DFT results

Q: What does r2SCAN+U and HSE06 give for Na3TiCl6 (space group P21/c)?
A: The static permittivity is 9.2.

Q: What does r2SCAN+U and HSE06 give for orthorhombic Ga2CrSbO8 (space group #65)?
A: The static permittivity is 48.6.

Task: estimate the DFT (r2SCAN) result for hexagonal La3ZnAlS7 (space group #173).
Answer: static permittivity 15.4

Q: What does PBEsol+U give for monoclinic Cu2Ru3O8 (space group #12)?
A: The static permittivity is 16.1.

Task: estimate the r2SCAN and r2SCAN+rVV10 result for triclinic ScPSe3S (space group #2).
Answer: static permittivity 9.8

Q: What does DFT (r2SCAN) give for hexagonal Ba2La3Si3O12F (space group #176)?
A: The static permittivity is 12.8.

Experimentally, Sr2YSbO6 (tetragonal) has a static permittivity of 10.9 (at 1 MHz).
Q: What does DFT (r2SCAN) give for double perovskite Sr2YSbO6?
A: The static permittivity is 16.6.

Q: What does r2SCAN and r2SCAN+rVV10 give for monoclinic magnesium tetrafluoroborate (space group #12)?
A: The static permittivity is 3.6.

Q: What does DFT (r2SCAN) give for orthorhombic calcium plumbate (space group #55)?
A: The static permittivity is 13.6.

When BaTm2ZnO5 (Pnma) is measured, the static permittivity is 16.1 (at 9.9 GHz).
Task: estimate the DFT (r2SCAN) result for orthorhombic BaTm2ZnO5 (space group #62).
Answer: static permittivity 18.1

Q: What does DFT (r2SCAN) give for hexagonal Ba4Nb2O9 (space group #176)?
A: The static permittivity is 18.0.

Task: estimate the DFT (r2SCAN) result for rhombohedral NaDyS2 (space group #166).
Answer: static permittivity 12.7